Calculated properties

Crystal  Case  Theory  Remark  Result
the aqueous equilibrium [Cd(C2H6O7P2)(H2O)4] ⇌ [Cd(C2H5O7P2)(H2O)4]⁻ + H⁺  ligand, in any protonation state: 1-hydroxyethane-1,1-diphosphonate  LC-ωPBE-D3(BJ)/SMD//B3LYP-D4 with no outer waters and a literature proton hydration energy  the same calculation in ωB97M-V/SMD missed its lab check; the method's mean absolute error on like measurements is 4.1 log units  pK_a at 25 °C 7.9
ionization of [Co(C2H3N3)2(H2O)4]²⁺ in water to H⁺ and the conjugate base [Co(C2H2N3)(C2H3N3)(H2O)4]⁺  ligand, in any protonation state: 1,2,4-triazole  ωB97M-V/C-PCM//B3LYP-D4 with no outer waters and a literature proton hydration energy  the same calculation in ωB97M-V/SMD missed its lab check  pK_a at 25 °C 3.6
ionization of [Cr(C4H5O6)(H2O)4]²⁺ in water to H⁺ and the conjugate base [Cr(C4H4O6)(H2O)4]⁺  ligand, in any protonation state: L-tartrate  ωB97M-V/C-PCM//B3LYP-D4 with no outer waters and a literature proton hydration energy  the same calculation in ωB97M-V/SMD missed its lab check  pK_a at 25 °C -14.5
ionization equilibrium Zr(HPO4)(H2PO4)(OH)(H2O)4 ⇄ H⁺ + Zr(HPO4)2(OH)(H2O)2⁻ + 2 H2O in aqueous medium  ligand, in any protonation state: phosphate  PBE0-D3(BJ)/SMD//B3LYP-D4 with no outer waters and a literature proton hydration energy  the same calculation in ωB97M-V/SMD missed its lab check; the method's mean absolute error on like measurements is 4.1 log units  pK_a at 25 °C 1.1
the aqueous equilibrium [Bi(C6H5N3)(H2O)8]³⁺ ⇌ [Bi(C6H5N3)(OH)(H2O)6]²⁺ + H2O + H⁺  ligand, in any protonation state: benzotriazole  r2SCAN-D4/SMD//B3LYP-D4 with no outer waters and a literature proton hydration energy  the same calculation in ωB97M-V/SMD missed its lab check; the method's mean absolute error on like measurements is 4.0 log units  pK_a at 25 °C 1.2
conversion of [Sr(C6H6O7)(H2O)6] to [Sr(C6H5O7)(H2O)5]⁻ in water by H⁺ dissociation coupled with H2O elimination  ligand, in any protonation state: citrate  ωB97M-V/C-PCM//B3LYP-D4 with no outer waters and a literature proton hydration energy  the same calculation in ωB97M-V/SMD missed its lab check  pK_a at 25 °C 8.1
aqueous deprotonation with ligand loss [Sn(HSO4)(H2O)4]⁺ → [Sn(SO4)(H2O)3] + H2O + H⁺  ligand, in any protonation state: sulfate  ωB97M-V/SMD//B3LYP-D4 with 12 explicit outer waters  this method missed its lab check; the method's mean absolute error on like measurements is 1.6 log units  pK_a at 25 °C -2.2; ΔrG⦵(25 °C) -12.7 kJ mol⁻¹
acid dissociation [Fe(H3SiO4)(H2O)5]⁺ ⇌ [Fe(H3SiO4)(OH)(H2O)4] + H⁺ in water  ligand, in any protonation state: silicate  PBE0-D3(BJ)/SMD//B3LYP-D4 with no outer waters and a literature proton hydration energy  the same calculation in ωB97M-V/SMD missed its lab check; the method's mean absolute error on like measurements is 4.1 log units  pK_a at 25 °C 12.7